Relaxed structures from a DFT study of these cases:
- an N vacancy with added 2 H near the interface of Si3N4 on the polar faces of Al0.25Ga0.75N
- an N vacancy near the interface of Si3N4 on the polar faces of Al0.25Ga0.75N

They can include metastable forms and reference structures, such as a clean host or a free molecule. Learned potentials proposed many of the starting structures, and made any amorphous part.

A periodic cell (Al20Ga55H23N145Si50, charge +3), relaxed in HSE06:
293
Lattice="11.4786 0 0 -0.4415 11.4701 0 -0.3003 -0.2072 23.7841" pbc="T T T"
H 7.355 10.292 0.026
N 10.19 1.2 0.481
N 0.028 6.636 0.552
N 9.163 4.41 0.683
N 6.989 1.985 0.802
N 3.829 2.719 0.832
N 6.082 5.032 0.767
N 10.563 9.684 0.843
N 4.298 11.088 0.758
N 0.74 3.523 0.852
N 8.305 7.376 0.937
N 5.244 8.048 0.927
N 2.122 8.903 0.857
N 1.635 0.42 0.969
N 3.095 5.81 0.979
N 7.476 10.419 1.018
Ga 8.738 2.5 1.251
Al 9.254 10.971 1.337
Ga 6.54 0.274 1.412
Ga 3.361 0.899 1.442
Al 0.402 1.679 1.367
Ga 5.685 3.193 1.403
Ga 10.942 4.874 1.408
Ga 1.786 7.056 1.385
Ga 10.136 7.865 1.353
Al 0.84 10.192 1.435
Ga 2.575 4.098 1.466
Ga 7.828 5.578 1.451
Al 4.76 6.275 1.464
Ga 3.901 9.338 1.496
Ga 6.986 8.633 1.56
N 0.363 1.76 3.285
N 8.799 2.519 3.262
N 10.969 4.852 3.323
N 10.109 7.846 3.315
N 0.868 10.08 3.346
N 9.237 10.941 3.254
N 6.536 0.207 3.37
N 3.502 0.96 3.39
N 5.669 3.326 3.365
N 2.581 4.057 3.417
N 7.833 5.551 3.38
N 4.834 6.333 3.389
N 1.738 7.117 3.388
N 3.906 9.328 3.428
N 6.958 8.616 3.472
Ga 1.695 0.452 3.912
Ga 10.105 1.248 3.945
Ga 7.006 2.015 3.92
Al 3.049 5.833 3.918
Ga 10.556 9.652 3.939
Ga 3.913 2.759 3.987
Ga 0.81 3.524 3.966
Ga 9.21 4.289 3.954
Al 6.097 5.059 3.979
Ga -0.025 6.612 3.998
Ga 8.34 7.345 3.985
Al 5.222 8.084 4.017
Al 2.149 8.859 4
Ga 7.462 10.441 3.968
Ga 4.356 11.148 4.03
N 1.711 0.466 5.899
N 10.114 1.233 5.907
N 7.008 1.963 5.907
N 3.914 2.756 5.94
N 0.792 3.547 5.933
N 9.271 4.303 5.915
N 6.127 5.046 5.876
N 3.016 5.848 5.862
N 8.355 7.364 5.937
N 5.207 8.132 5.909
N 2.18 8.857 5.913
N 10.552 9.654 5.904
N 7.44 10.461 5.931
N -0.015 6.565 5.964
N 4.387 11.135 5.993
Al 6.566 0.221 6.522
Ga 3.471 0.968 6.548
Ga 0.403 1.74 6.548
Ga 8.779 2.503 6.507
Ga 5.69 3.258 6.523
Ga 2.587 4.054 6.508
Al 11.003 4.805 6.518
Ga 7.896 5.557 6.491
Ga 4.792 6.321 6.504
Al 1.74 7.099 6.486
Ga 10.134 7.878 6.532
Ga 6.992 8.653 6.488
Al 3.91 9.373 6.515
Ga 0.852 10.154 6.536
Ga 9.226 10.925 6.533
N 6.565 0.224 8.441
N 11.026 4.799 8.433
N 1.751 7.1 8.399
N 3.942 9.337 8.421
N 3.448 1.006 8.527
N 0.442 1.701 8.537
N 8.787 2.51 8.467
N 5.664 3.284 8.502
N 2.638 4.011 8.49
N 7.865 5.552 8.451
N 4.857 6.315 8.491
N 10.135 7.914 8.515
N 6.97 8.635 8.453
N 0.871 10.198 8.536
N 9.235 10.923 8.505
Ga 9.243 4.307 9.018
Al 6.143 5.028 9.027
Ga -0.003 6.598 9.014
Ga 8.325 7.365 8.973
Al 5.245 8.099 8.993
Ga 4.338 11.147 9.037
Ga 10.114 1.244 9.102
Ga 7.015 2.001 9.084
Al 3.928 2.758 9.076
Ga 0.871 3.51 9.106
Ga 3.049 5.814 9.062
Ga 2.177 8.866 9.097
Ga 7.45 10.419 9.067
Al 1.748 0.463 9.157
Ga 10.587 9.718 9.152
N 8.364 7.39 10.921
N 5.237 8.091 10.903
N 3.94 2.767 10.996
N 9.275 4.32 10.97
N 6.189 5.007 10.954
N 3.005 5.846 11.046
N 0.013 6.658 11.003
N 7.458 10.414 11.047
N 4.296 11.058 10.993
N 1.728 0.456 11.105
N 10.099 1.298 11.058
N 7.084 1.984 11.083
N 0.853 3.495 11.123
N 2.203 8.811 11.09
N 10.579 9.754 11.277
Ga 4.826 6.279 11.448
Ga 10.118 7.918 11.409
Ga 11.043 4.867 11.546
Ga 7.951 5.607 11.514
Ga 6.995 8.615 11.524
Ga 6.495 0.169 11.588
Al 0.382 1.704 11.638
Al 8.835 2.587 11.59
Ga 5.709 3.222 11.596
Al 3.954 9.284 11.552
Ga 3.522 0.969 11.674
Ga 2.631 4.043 11.716
Al 1.722 7.087 11.681
Ga 9.14 11.051 11.76
Ga 0.982 10.133 11.866
H 0.255 1.478 13.214
H 3.864 1.163 13.298
H 9.609 8.022 13.341
N 6.077 -0.045 13.415
N 9.009 2.987 13.403
H 6.207 5.761 13.423
N 6.941 8.254 13.421
N 10.998 5.167 13.546
N 8.217 5.815 13.467
N 5.203 6.025 13.454
N 2.896 4.292 13.627
N 1.604 7.125 13.585
N 4.099 8.703 13.55
N 5.546 3.142 13.722
N 9.013 0.02 13.807
H -0.01 4.282 13.818
N 1.58 9.819 13.817
H 4.377 9.651 13.877
H 6.509 3.367 13.989
Si 9.264 4.592 13.969
Si 8.335 7.445 13.994
Si 5.478 7.689 14.077
Si 4.485 4.545 14.217
Si 2.466 8.418 14.33
Si 5.524 1.301 14.402
H 0.397 2.471 14.352
H 9.309 11.009 14.366
Si 6.945 11.219 14.486
Si 8.818 1.741 14.565
Si 0.589 6.262 14.594
N 0.521 3.239 15.026
N 7.215 1.417 15.084
Si 2.13 3.761 15.061
Si 0.89 10.57 15.124
N 1.506 0.766 15.381
N 10.67 10.596 15.545
N 9.241 4.33 15.626
N 3.353 2.704 15.655
N 8.519 7.909 15.661
N 4.631 0.447 15.764
N 10.047 1.784 15.803
N 5.716 7.656 15.766
N 6.585 10.193 15.777
N 4.575 4.867 15.907
N -0.355 6.755 15.933
N 1.729 5.312 15.992
N 2.833 8.008 15.999
Si 10.592 3.383 16.073
Si -0.129 0.761 16.154
Si 3.001 1.144 16.151
H 9.092 5.096 16.269
Si 7.062 8.626 16.296
Si 9.821 7.588 16.762
Si 4.392 7.935 16.771
N 1.297 9.983 16.751
Si 5.262 10.878 16.784
H 6.313 2.156 16.915
Si 4.413 3.386 16.851
Si 3.294 5.482 16.942
Si 0.371 5.668 17.143
Si -0.349 10.175 17.18
N 4.243 9.571 17.375
N 11.057 4.133 17.518
Si 2.515 9.141 17.492
N 5.574 2.407 17.577
H 6.823 6.05 17.664
N 2.531 1.386 17.77
N 10.313 8.89 17.806
N -0.153 0.289 17.87
N 3.235 4.071 17.93
N 9.41 6.414 17.93
N 3.969 6.7 17.924
N 6.815 0.153 18.018
N 7.095 8.782 17.995
H 2.017 0.634 18.205
N 0.599 6.701 18.492
H 8.688 2.109 18.612
Si 7.921 5.984 18.646
Si 7.344 10.386 18.732
Si 2.575 2.757 18.789
Si 5.847 1.304 19.001
N 9.622 2.177 19.003
Si 10.024 3.85 18.976
N 8.333 4.418 19.194
N 2.082 8.832 19.198
Si 10.353 0.663 19.306
Si 10.539 6.507 19.277
N 8.957 10.662 19.349
Si 10.084 9.293 19.508
Si 6.486 8.13 19.567
Si 4.241 6.271 19.665
N 4.931 -0.047 19.776
N 1.24 3.029 19.848
Si 1.591 7.26 19.847
N 3.786 2.336 19.91
N 5.383 4.901 19.969
N 10.895 4.967 19.957
N 7.48 6.857 20.082
N 4.869 7.924 20.075
N 6.362 2.49 20.21
N 2.551 5.857 20.159
N 9.861 7.773 20.181
N 6.603 9.765 20.152
N 2.109 0.334 20.34
Si 7.076 4.054 20.295
N -0.046 9.887 20.442
Si 1.698 10.076 20.433
Si 1.095 4.655 20.509
Si 3.738 0.77 20.624
Si 4.86 3.382 20.605
Si 4.75 9.757 20.64
Si 1.095 1.592 20.933
N 10.967 0.914 21.018
H -0.409 10.689 20.974
Si 8.656 7.368 21.337
N 0.665 7.36 21.416
H 0.128 8.225 21.366
N 3.114 9.894 21.508
Si 7.224 10.102 21.764
N 8.347 0.277 22.021
N 7.322 4.327 22.025
N 0.744 4.831 22.207
N 9.518 6.032 22.223
N 8.149 8.742 22.163
N 5.498 10.164 22.23
H 7.544 0.827 22.343
N 4.046 0.961 22.298
N 4.481 3.655 22.256
Si 9.785 1.247 22.4
N 1.647 2.301 22.404
N 10.087 3.029 22.385
H 5.44 6.134 22.377
Si -0.196 6.241 22.529
Si 8.934 4.4 22.697
Si 5.741 4.752 22.802
Si 4.028 10.847 22.794
Si 3.403 2.421 22.901
Si 0.343 3.345 22.917
H 1.888 8.684 23.622
H 10.225 9.464 23.606
H 7.948 7.328 23.712
H 4.979 7.89 23.692

A periodic cell (Al20Ga55H23N145Si50, charge +2, net moment 1 μB), relaxed in HSE06:
293
Lattice="11.4786 0 0 -0.4415 11.4701 0 -0.3003 -0.2072 23.7841" pbc="T T T"
H 7.299 10.31 0.024
N 10.2 1.198 0.476
N 0.041 6.629 0.54
N 9.178 4.407 0.682
N 6.994 1.978 0.809
N 3.835 2.711 0.838
N 0.753 3.52 0.842
N 6.092 5.024 0.771
N 10.565 9.678 0.836
N 4.31 11.071 0.772
N 8.308 7.37 0.927
N 5.246 8.038 0.926
N 2.125 8.897 0.856
N 1.639 0.413 0.968
N 3.101 5.803 0.978
N 7.474 10.416 1.011
Ga 8.746 2.496 1.245
Ga 10.142 7.856 1.34
Al 9.254 10.966 1.323
Ga 6.542 0.271 1.425
Ga 3.366 0.889 1.438
Al 0.407 1.676 1.36
Ga 5.69 3.188 1.402
Ga 10.955 4.87 1.399
Ga 7.837 5.571 1.447
Ga 1.789 7.049 1.381
Al 0.84 10.186 1.431
Ga 2.581 4.09 1.464
Al 4.766 6.265 1.461
Ga 3.902 9.326 1.501
Ga 6.99 8.627 1.552
N 9.229 10.935 3.244
N 0.358 1.755 3.28
N 8.794 2.514 3.26
N 10.966 4.845 3.316
N 10.103 7.839 3.305
N 0.86 10.073 3.342
N 6.528 0.201 3.377
N 3.495 0.952 3.389
N 5.662 3.319 3.364
N 2.575 4.05 3.415
N 7.828 5.544 3.376
N 4.827 6.326 3.387
N 1.732 7.111 3.383
N 3.897 9.319 3.431
N 6.95 8.611 3.464
Ga 1.687 0.445 3.912
Ga 10.099 1.24 3.941
Ga 7 2.01 3.921
Al 3.04 5.827 3.918
Ga 10.546 9.645 3.933
Ga 3.904 2.751 3.987
Ga 0.803 3.518 3.966
Ga 9.206 4.284 3.951
Al 6.089 5.052 3.976
Ga -0.033 6.605 3.995
Ga 8.332 7.339 3.98
Al 5.215 8.076 4.016
Al 2.137 8.851 4.002
Ga 7.455 10.434 3.967
Ga 4.345 11.141 4.033
N 1.692 0.458 5.899
N 10.098 1.223 5.903
N 6.989 1.956 5.904
N 3.894 2.747 5.937
N 0.774 3.542 5.931
N 9.256 4.297 5.913
N 6.107 5.038 5.87
N 2.996 5.841 5.859
N 8.335 7.358 5.929
N 5.189 8.126 5.904
N 2.159 8.849 5.913
N 10.533 9.648 5.895
N 7.424 10.455 5.929
N -0.033 6.558 5.957
N 4.367 11.128 5.992
Al 6.546 0.212 6.522
Ga 8.762 2.493 6.503
Ga 5.668 3.25 6.523
Ga 2.569 4.047 6.512
Al 10.986 4.801 6.524
Ga 7.875 5.551 6.486
Ga 4.772 6.315 6.503
Al 1.718 7.091 6.493
Ga 10.115 7.871 6.529
Ga 6.972 8.647 6.489
Al 3.889 9.366 6.516
Ga 0.828 10.146 6.543
Ga 9.211 10.916 6.539
Ga 3.45 0.961 6.556
Ga 0.385 1.735 6.553
N 6.534 0.214 8.436
N 10.999 4.797 8.437
N 7.83 5.546 8.439
N 1.717 7.09 8.403
N 6.937 8.63 8.449
N 3.911 9.33 8.416
N 3.417 0.996 8.532
N 0.416 1.699 8.539
N 8.759 2.496 8.457
N 5.63 3.275 8.496
N 2.612 4.005 8.488
N 4.825 6.308 8.481
N 10.102 7.909 8.497
N 0.835 10.188 8.538
N 9.212 10.913 8.508
Ga 9.208 4.298 9.003
Al 6.106 5.02 9.024
Ga -0.044 6.605 9.035
Ga 8.299 7.361 8.967
Al 5.211 8.089 8.995
Ga 4.307 11.136 9.048
Ga 10.089 1.236 9.107
Ga 6.983 1.993 9.077
Al 3.894 2.75 9.09
Ga 0.849 3.509 9.121
Ga 3.019 5.806 9.072
Ga 2.146 8.859 9.1
Ga 7.423 10.415 9.069
Al 1.714 0.452 9.168
Ga 10.553 9.695 9.179
N 9.216 4.308 10.942
N 6.138 4.991 10.943
N 8.306 7.383 10.904
N 5.188 8.079 10.899
N 3.897 2.76 11.005
N 2.974 5.838 11.047
N -0.043 6.668 11.011
N 7.425 10.414 11.043
N 4.261 11.044 11.001
N 1.68 0.443 11.106
N 10.067 1.296 11.06
N 7.043 1.975 11.063
N 0.828 3.5 11.136
N 2.164 8.805 11.083
N 10.535 9.737 11.291
Ga 10.982 4.855 11.517
Ga 7.895 5.6 11.489
Ga 4.791 6.266 11.474
Ga 10.032 7.91 11.537
Ga 6.944 8.616 11.514
Ga 6.458 0.166 11.588
Al 8.787 2.579 11.575
Ga 5.667 3.205 11.597
Al 3.909 9.27 11.564
Ga 3.473 0.958 11.7
Al 0.351 1.708 11.651
Al 1.689 7.077 11.679
Ga 2.61 4.049 11.777
Ga 9.109 11.044 11.769
Ga 0.942 10.116 11.879
H 0.225 1.528 13.231
H 3.742 1.121 13.291
N 6.087 -0.002 13.423
N 8.92 2.99 13.385
H 6.224 5.792 13.439
N 8.112 5.834 13.444
N 6.851 8.298 13.408
N 10.811 5.221 13.454
N 5.205 6.017 13.467
N 1.554 7.069 13.576
N 4.027 8.665 13.556
N 5.569 3.115 13.723
N 2.951 4.318 13.668
H 10.524 7.767 13.655
N 9.017 0.026 13.803
N 1.536 9.785 13.829
H 6.546 3.335 13.943
H -0.045 4.5 13.882
Si 9.163 4.6 13.936
Si 8.279 7.499 13.91
H 4.274 9.604 13.918
Si 5.425 7.683 14.085
Si 0.009 6.724 14.194
H 0.45 2.652 14.301
Si 4.533 4.531 14.266
Si 5.579 1.321 14.446
Si 2.398 8.352 14.352
H 9.32 11.02 14.362
Si 6.955 11.214 14.487
Si 8.829 1.752 14.563
N 0.544 3.412 14.987
N 7.247 1.404 15.128
Si 2.165 3.91 15.139
Si 0.899 10.607 15.119
N 1.524 0.812 15.366
N 10.674 10.65 15.525
N 9.211 4.356 15.595
N 8.529 7.929 15.6
N 10.097 1.852 15.75
N 3.379 2.751 15.69
N 4.65 0.466 15.768
N 5.704 7.665 15.765
N 6.591 10.19 15.775
N -0.341 6.764 15.884
Si 10.611 3.466 16.028
N 4.72 4.827 15.959
N 2.829 8.049 16.025
Si -0.106 0.811 16.133
Si 3.019 1.187 16.141
H 9.064 5.13 16.231
N 1.953 5.252 16.263
Si 7.067 8.619 16.277
Si 9.831 7.588 16.723
N 1.292 10.027 16.748
Si 4.39 7.938 16.788
Si 5.275 10.876 16.79
H 6.419 2.058 16.931
Si 4.533 3.335 16.866
Si 3.449 5.395 17.073
Si 0.506 5.721 17.055
Si -0.36 10.208 17.155
N 4.252 9.584 17.389
N 11.071 4.201 17.473
Si 2.513 9.171 17.466
N 5.686 2.349 17.581
H 6.816 6.045 17.677
N -0.147 0.324 17.849
N 2.58 1.377 17.777
N 10.305 8.912 17.768
N 9.399 6.436 17.903
N 6.848 0.124 18.028
N 4.075 6.697 17.96
N 7.112 8.767 17.986
N 3.491 4.004 18.062
H 2.035 0.635 18.189
N 0.608 6.745 18.45
H 8.709 2.145 18.611
Si 7.933 5.991 18.636
Si 7.379 10.366 18.728
Si 2.675 2.731 18.813
Si 10.06 3.881 18.922
Si 5.902 1.281 19.024
N 9.651 2.205 18.979
N 8.361 4.434 19.192
Si 10.562 6.511 19.218
N 2.113 8.843 19.185
Si 10.37 0.685 19.285
N 8.987 10.67 19.339
Si 10.11 9.293 19.481
Si 6.511 8.124 19.566
Si 4.283 6.277 19.693
N 4.985 -0.067 19.808
N 1.307 3.033 19.835
Si 1.604 7.267 19.807
N 10.933 4.98 19.927
N 3.838 2.285 19.967
N 5.426 4.903 20.027
N 2.568 5.864 20.128
N 7.504 6.856 20.084
N 4.904 7.928 20.114
N 6.412 2.488 20.224
N 9.892 7.769 20.152
N 6.648 9.752 20.157
Si 7.11 4.064 20.3
N 2.143 0.323 20.351
N -0.023 9.89 20.42
Si 1.723 10.067 20.425
Si 1.127 4.66 20.481
Si 4.905 3.362 20.621
Si 3.777 0.726 20.659
Si 4.789 9.741 20.652
Si 1.132 1.597 20.916
H -0.385 10.698 20.942
N 10.995 0.929 21
Si 8.695 7.366 21.318
N 0.694 7.365 21.403
H 0.146 8.223 21.352
N 3.145 9.893 21.512
Si 7.267 10.088 21.765
N 8.379 0.271 22.013
N 7.35 4.329 22.035
N 0.772 4.828 22.187
N 9.548 6.027 22.21
N 8.201 8.735 22.165
N 5.536 10.147 22.247
H 7.571 0.821 22.321
N 4.071 0.938 22.333
N 4.511 3.639 22.271
Si 9.813 1.25 22.385
N 1.671 2.295 22.4
N 10.111 3.03 22.383
H 5.46 6.136 22.397
Si -0.168 6.238 22.504
Si 8.96 4.402 22.694
Si 5.764 4.748 22.801
Si 4.058 10.826 22.808
Si 3.425 2.409 22.903
Si 0.369 3.346 22.903
H 1.892 8.679 23.62
H 10.221 9.454 23.598
H 7.954 7.322 23.702
H 4.976 7.88 23.691

A periodic cell (Al20Ga55H23N145Si50, charge +2, net moment 1 μB), relaxed in HSE06:
293
Lattice="11.4786 0 0 -0.4415 11.4701 0 -0.3003 -0.2072 23.7841" pbc="T T T"
H 7.299 10.311 0.024
N 10.198 1.201 0.476
N 0.04 6.632 0.534
N 9.175 4.409 0.678
N 6.993 1.979 0.809
N 3.835 2.714 0.834
N 0.753 3.522 0.839
N 6.09 5.025 0.767
N 10.563 9.681 0.838
N 4.309 11.074 0.771
N 8.306 7.372 0.925
N 5.244 8.041 0.928
N 2.123 8.9 0.857
N 1.637 0.416 0.967
N 3.099 5.805 0.976
N 7.472 10.418 1.011
Ga 8.744 2.498 1.248
Ga 10.14 7.859 1.34
Al 9.252 10.969 1.326
Ga 6.542 0.272 1.429
Ga 3.365 0.892 1.439
Al 0.406 1.678 1.362
Ga 5.689 3.19 1.402
Ga 10.953 4.872 1.397
Ga 7.835 5.573 1.446
Ga 1.787 7.051 1.381
Al 0.838 10.189 1.433
Ga 2.58 4.092 1.464
Al 4.763 6.267 1.462
Ga 3.9 9.329 1.505
Ga 6.988 8.63 1.554
N 9.226 10.936 3.247
N 0.356 1.755 3.283
N 8.793 2.514 3.262
N 10.963 4.846 3.314
N 10.1 7.84 3.304
N 0.858 10.075 3.344
N 6.527 0.201 3.381
N 3.492 0.952 3.39
N 5.66 3.319 3.364
N 2.572 4.051 3.415
N 7.826 5.545 3.374
N 4.825 6.327 3.388
N 1.729 7.112 3.383
N 3.894 9.32 3.435
N 6.948 8.612 3.466
Ga 1.685 0.445 3.918
Ga 10.096 1.239 3.947
Ga 6.998 2.011 3.926
Al 3.037 5.828 3.92
Ga 10.544 9.646 3.936
Ga 3.902 2.752 3.989
Ga 0.799 3.519 3.968
Ga 9.203 4.285 3.954
Al 6.088 5.052 3.976
Ga -0.036 6.606 3.997
Ga 8.33 7.339 3.982
Al 5.215 8.078 4.02
Al 2.134 8.852 4.007
Ga 7.454 10.433 3.976
Ga 4.344 11.142 4.037
N 1.689 0.456 5.906
N 10.095 1.22 5.909
N 6.987 1.955 5.908
N 3.891 2.745 5.939
N 0.768 3.541 5.933
N 9.252 4.297 5.914
N 6.106 5.037 5.869
N 2.99 5.842 5.861
N 8.332 7.357 5.929
N 5.19 8.127 5.91
N 2.154 8.849 5.92
N 10.53 9.647 5.896
N 7.422 10.451 5.94
N -0.037 6.557 5.956
N 4.365 11.128 5.996
Al 6.545 0.212 6.528
Ga 8.76 2.494 6.509
Ga 5.665 3.251 6.527
Ga 2.564 4.044 6.511
Al 10.981 4.803 6.53
Ga 7.872 5.553 6.493
Ga 4.769 6.312 6.501
Al 1.711 7.09 6.5
Ga 10.112 7.87 6.534
Ga 6.975 8.641 6.506
Al 3.888 9.366 6.518
Ga 3.447 0.959 6.561
Ga 0.381 1.734 6.557
Ga 0.819 10.145 6.555
Ga 9.212 10.911 6.552
N 6.533 0.214 8.444
N 10.991 4.8 8.444
N 7.825 5.547 8.442
N 1.707 7.09 8.413
N 3.911 9.331 8.42
N 3.414 0.992 8.54
N 0.412 1.696 8.543
N 8.757 2.495 8.462
N 5.626 3.276 8.498
N 2.605 3.997 8.485
N 4.818 6.304 8.473
N 10.1 7.907 8.488
N 6.942 8.62 8.473
N 9.214 10.903 8.524
N 0.821 10.185 8.555
Ga 9.198 4.301 9.015
Al 6.102 5.025 9.033
Ga 8.322 7.349 9.004
Al 5.204 8.079 8.994
Ga 10.085 1.231 9.111
Ga 6.98 1.997 9.083
Al 3.891 2.749 9.091
Ga 0.839 3.51 9.12
Ga 3.017 5.799 9.061
Ga -0.065 6.613 9.059
Ga 2.143 8.863 9.09
Ga 7.424 10.416 9.072
Ga 4.309 11.135 9.055
Al 1.708 0.45 9.173
Ga 10.539 9.665 9.224
N 9.201 4.312 10.95
N 6.125 4.995 10.942
N 8.343 7.368 10.933
N 5.181 8.07 10.897
N 3.893 2.757 11.009
N 2.959 5.825 11.027
N -0.056 6.674 11.027
N 4.268 11.046 11.015
N 1.684 0.445 11.122
N 10.061 1.293 11.065
N 7.038 1.98 11.067
N 0.815 3.493 11.132
N 2.17 8.814 11.087
N 7.422 10.406 11.063
N 10.527 9.724 11.317
Ga 6.958 8.579 11.413
Ga 10.97 4.857 11.515
Ga 7.866 5.6 11.535
Ga 4.777 6.256 11.523
Ga 6.466 0.175 11.597
Al 8.783 2.584 11.576
Ga 5.666 3.223 11.608
Al 1.684 7.078 11.58
Al 3.92 9.271 11.572
Ga 3.482 0.962 11.693
Al 0.343 1.709 11.656
Ga 2.594 4.037 11.761
Ga 10.037 7.906 11.838
Ga 9.116 11.042 11.774
Ga 0.919 10.111 11.858
H 0.217 1.528 13.236
H 3.814 1.142 13.304
N 6.113 0.029 13.438
N 8.927 3.007 13.379
N 4.996 6.081 13.441
N 6.868 8.272 13.397
N 10.826 5.21 13.458
N 8.132 5.854 13.464
N 1.623 6.994 13.585
N 4.067 8.711 13.569
N 5.536 3.149 13.707
N 2.899 4.352 13.67
N 9.005 0.069 13.832
H 2.129 6.097 13.769
H 6.846 9.223 13.751
N 1.477 9.702 13.833
H 6.505 3.388 13.942
H -0.023 4.517 13.911
Si 9.162 4.614 13.933
Si 8.442 7.492 13.887
H 4.324 9.642 13.942
Si -0.148 6.828 14.1
Si 5.388 7.559 14.085
Si 4.535 4.628 14.219
H 0.439 2.645 14.298
Si 5.522 1.36 14.419
Si 2.457 8.382 14.365
H 9.307 11.063 14.389
Si 6.956 11.33 14.543
Si 8.823 1.807 14.58
N 0.545 3.387 15.003
Si 2.165 3.882 15.147
Si 0.877 10.571 15.121
N 7.223 1.484 15.151
N 1.529 0.777 15.348
N 10.662 10.646 15.535
N 9.212 4.35 15.592
N 8.538 7.97 15.589
N 3.375 2.728 15.675
N 6.593 10.195 15.743
N 4.639 0.453 15.757
N 10.092 1.854 15.766
N -0.362 6.812 15.837
N 5.719 7.671 15.756
N 4.694 4.833 15.937
Si 10.613 3.469 16.032
N 2.843 8.042 16.018
Si -0.104 0.811 16.125
Si 3.013 1.169 16.139
H 9.048 5.117 16.23
N 1.945 5.263 16.236
Si 7.076 8.623 16.278
Si 9.827 7.619 16.718
N 1.287 10.007 16.748
Si 4.526 3.34 16.839
Si 4.406 7.936 16.786
Si 5.264 10.876 16.778
H 6.41 2.068 16.914
Si 0.494 5.75 17.015
Si 3.439 5.398 17.057
Si -0.362 10.217 17.167
N 4.254 9.58 17.383
N 11.072 4.228 17.461
Si 2.516 9.166 17.471
N 5.673 2.352 17.564
H 6.815 6.054 17.668
N -0.139 0.334 17.849
N 2.567 1.373 17.77
N 10.299 8.927 17.779
N 9.397 6.454 17.887
N 6.839 0.124 18.01
N 3.478 4.003 18.038
N 4.069 6.698 17.951
N 7.111 8.779 17.98
H 2.024 0.635 18.19
N 0.606 6.765 18.42
H 8.709 2.165 18.626
Si 7.935 6.002 18.625
Si 7.375 10.378 18.724
Si 2.672 2.732 18.801
Si 10.066 3.899 18.912
Si 5.891 1.29 19.007
N 9.661 2.222 18.97
N 8.365 4.446 19.183
Si 10.565 6.527 19.201
N 2.115 8.848 19.186
Si 10.373 0.699 19.282
N 8.983 10.687 19.337
Si 10.105 9.305 19.489
Si 6.511 8.132 19.563
Si 4.281 6.28 19.684
N 4.983 -0.065 19.798
N 1.308 3.037 19.829
Si 1.599 7.27 19.794
N 3.843 2.286 19.948
N 10.94 4.998 19.914
N 5.423 4.908 20.015
N 2.564 5.867 20.113
N 7.505 6.863 20.075
N 9.891 7.776 20.147
N 4.902 7.933 20.104
N 6.414 2.495 20.206
N 6.647 9.76 20.152
N 2.143 0.328 20.349
Si 7.111 4.072 20.289
N -0.024 9.897 20.423
Si 1.722 10.072 20.427
Si 1.128 4.665 20.473
Si 4.905 3.366 20.611
Si 4.787 9.747 20.648
Si 3.778 0.731 20.652
Si 1.132 1.603 20.913
H -0.382 10.709 20.943
N 10.995 0.936 20.997
Si 8.695 7.369 21.313
H 0.147 8.226 21.345
N 0.693 7.366 21.392
N 3.145 9.897 21.51
Si 7.266 10.094 21.762
N 8.379 0.275 22.013
N 7.349 4.332 22.026
N 0.771 4.83 22.179
N 9.547 6.03 22.204
N 8.201 8.74 22.156
N 5.536 10.152 22.241
H 7.574 0.821 22.335
N 4.073 0.943 22.326
N 4.511 3.641 22.261
Si 9.812 1.254 22.386
N 1.672 2.299 22.396
N 10.111 3.034 22.38
H 5.458 6.137 22.392
Si -0.169 6.241 22.497
Si 8.958 4.405 22.69
Si 5.763 4.749 22.797
Si 4.059 10.831 22.807
Si 3.425 2.412 22.9
Si 0.37 3.35 22.9
H 1.892 8.684 23.622
H 10.221 9.459 23.599
H 7.952 7.324 23.7
H 4.974 7.883 23.693
